Calculated properties

GGA-PBE predicts that ordered GaAs$_{0.25}$P$_{0.75}$ [Amm2, #38] has a formation enthalpy of -0.41 eV atom⁻¹.

GGA-PBE gives Pb$_2$NbSnO$_6$ [P4/mmm, #123] (remark: doubtful: it includes the strain energy of another functional's geometry) a formation enthalpy of -1.65 eV atom⁻¹.